Calculations on molybdenum diffusion by exchange with a vacancy in OsAl (space group Pm3̄m) (from substitutional Mo on the Os sublattice plus an Os vacancy, the most stable pair having Mo on an Al site) with optB86b-vdW on r²SCAN geometries (remark: not checked against measurements; an upper bound; activation energies built on it missed their lab check) yield an activation energy for migration in three dimensions of 2.99 eV and a highest saddle-point energy for solute jumps, relative to the most stable solute–vacancy pair of 1.92 eV. With RPBE on r²SCAN geometries, we obtain for nickel diffusion by exchange with a vacancy in MoP (space group P6̄m2) (substituting for Mo, as a complex with a vacant Mo site) (remark: not checked against measurements; activation energies built on it missed their lab check) a migration energy in the (001) plane of 3.56 eV, an Em (3D), upper bound of 4.85 eV and a highest saddle-point energy for solute jumps, relative to the most stable solute–vacancy pair of 0.57 eV. With optB86b-vdW on r²SCAN geometries, we obtain for Crᵢ migration in RuSi (space group Pm3̄m) (remark: not checked against measurements; too small to resolve in some methods) an activation energy for migration in three dimensions of 0.06 eV and an activation energy for migration as a true interstitial, with no stop on a host atom's site of 0.06 eV. Calculations on germanium diffusion by exchange with a vacancy in Ta₂C (space group P3̄m1) (substituting for Ta, as a complex with a vacant Ta site) with optB86b-vdW on r²SCAN geometries (remark: not checked against measurements; activation energies built on it missed their lab check) yield a migration energy in the (001) plane of 4.27 eV, an Em (3D), upper bound of 5.72 eV and a highest saddle-point energy for solute jumps, relative to the most stable solute–vacancy pair of 4.27 eV. Calculations on zirconium diffusion by exchange with a vacancy in Mo₃Al (space group Pm3̄n) (substituting for Mo, as a complex with a vacant Mo site) with optB86b-vdW on r²SCAN geometries (remark: not checked against measurements; an upper bound; activation energies built on it missed their lab check) yield an activation energy for migration in three dimensions of 3.81 eV and a highest saddle-point energy for solute jumps, relative to the most stable solute–vacancy pair of 3.15 eV.